First-principles data

r2SCAN predicts that Y3NbO7 in C2221 has a density of 5.351 g/cm³, a mean distance to the nearest neighbour of 2.093 Å, a lattice constant a of 7.513 Å, a lattice constant b of 10.49 Å, a lattice constant c of 7.429 Å and a mean distance from Nb to its 6 nearest neighbours of 1.981 Å.
HSE06 gives the (001) facet of Sc₃AlN₄ in Pmmn, No. 59 (film 12.3 angstroms in thickness) a surface energy of 2.8 J/m2.
PBEsol+D3(BJ) predicts that La4HF3Cl8 in Imm2 (remark: doubtful: it includes the strain energy of another functional's geometry) has a formation energy of -2.9 eV/atom.
MACE-MPA-0 (machine-learned potential) gives Ti₂Ta₂Co₄Al₅Ni₃ in Cm, No. 8 a formation energy of -0.3 eV/atom.
BLYP predicts that La₂NBi in P4/nmm, No. 129 has a density of states within about 0.2 eV of the Fermi level of 0.136 states/eV per atom.
optB88-vdW gives a Sn-on-Zn substitution in Mg₄NiZn in Fmmm, No. 69 (substituted fraction x = 1/4) a density of states within about 0.4 eV of the Fermi level of 0.399 states/eV per atom.
r2SCAN gives Nb2CSb in R-3m a density of states within about 0.4 eV of the Fermi level of 0.619 states/eV per atom.
PBEsol predicts that a La-on-Ba substitution in BaMg₂Ga₆ in Immm, No. 71 (substituted fraction x = 1/4) has a substitution energy of -0.2 eV.